Calculated properties

[LDA] Ca2Al2O5 (Ima2): cell volume per atom = 10.9 Å3/atom